{"formula": "Cl12K5V3", "sg": "#189", "xc": "hybrid DFT (HSE06)", "calculated Eg (one spin channel) [eV]": 6.21}